chalcopyrite CaGeN₂ (001) with a B2 HoMg (100) overlayer | r2SCAN+rVV10 | shortest film–substrate distance: 2.19 Å | interface dipole (ID): 0.487 eV
spinel MgIn₂S₄ (100) with a cubic MgAu (100) overlayer | r2SCAN+rVV10 | shortest film–substrate distance: 2.45 Å | interface dipole (ID): -1.72 eV